[GGA-PBEsol] an NbOI2-type monolayer of NbOClBr (Cl and Br on alternate bridges, with the metals paired across Cl), in a form with the cell's two metals shifted opposite ways, on its own relaxed lattice (remark: not checked against measurements): relative energy vs. the polar state = 4.4 meV per 8-atom cell